Compound	System	Theory	Remark	Transition-state destabilisation relative to the clean surface, both energies referenced to the gas (positive = less stable) [eV]
the reaction SiH3CH3* → SiH2CH3* + H* on Si-terminated CoSi2(111) precovered with 0.7 iPr-dad per nm²	1.49 nm² cell, iPr-dad: 1,4-diisopropyl-1,4-diazabutadiene	optB88-vdW//rev-vdW-DF2	the same calculation in rev-vdW-DF2 missed its lab check on clean surfaces' barriers; DFT didn't follow the whole path; an earlier saddle may be higher; the clean surface's cell may differ in width	-0.38
CH3CH2OH* → CH3CHOH* + H* on Rh(111) precovered with 1.3 hfac nm⁻²	1.57 nm² cell, hfac: hexafluoroacetylacetonate	optB88-vdW//rev-vdW-DF2	the same calculation in rev-vdW-DF2 missed its lab check on clean surfaces' barriers; the clean surface's cell may differ in width	-0.36
SiHCl3* → SiCl3* + H* on CoSi(100) (Co/Si-terminated) with 1.3 nm⁻² of preadsorbed N,N'-diisopropylacetamidinate	1.56 nm² cell, iPr-amd: N,N'-diisopropylacetamidinate	rev-vdW-DF2	this method missed its lab check on clean surfaces' barriers; it binds differently on the clean surface; the clean surface's cell may differ in width; the clean surface's value is doubtful	1.12
HCOOH* → HCOO* + H* on Cp-precovered Ru(0001) (1.3 Cp/nm²)	slab area 1.59 × 10⁻¹⁴ cm² per cell	optB88-vdW//rev-vdW-DF2	the same calculation in rev-vdW-DF2 missed its lab check on clean surfaces' barriers; the clean surface's cell may differ in width	-0.14
bond scission HCOOH(a) → CHOH(a) + O(a) on Mo(321) with an ethylbenzene adlayer of 1.2 molecules/nm²	1.67 nm² cell, PhEt: ethylbenzene	rev-vdW-DF2	this method missed its lab check on clean surfaces' barriers; the clean surface's cell may differ in width	-0.04
step NbI5* + H* → NbI4* + HI* on Si-terminated NbSi2(10-12) at a pre-existing H coverage of 9.8 per nm²	slab area 1.53 × 10⁻¹⁴ cm² per cell	RPBE//rev-vdW-DF2	the barrier may be too high, as the path starts above the reactants' lowest state; the surface itself rearranges; the layer rearranges into a higher form than its reference, and a lower one may exist	1.82
CH3CH2OH* → CH3CH2O* + H* on Cp-precovered Ir(111) (1.9 Cp/nm²)	slab area 1.61 × 10⁻¹⁴ cm² per cell	rev-vdW-DF2	this method missed its lab check on clean surfaces' barriers; the layer has a lower arrangement that the search missed; it binds differently on the clean surface; the clean surface's cell may differ in width	0.05
Cl loss from RuCl4* to give RuCl3* and Cl* on the Al-terminated (100) facet of RuAl already carrying 16.7 H adatoms per nm²	slab area 1.07 × 10⁻¹⁴ cm² per cell	optB88-vdW//rev-vdW-DF2	the same calculation in rev-vdW-DF2 missed its lab check on clean surfaces' barriers; the layer rearranges into a higher form than its reference, and a lower one may exist	0.11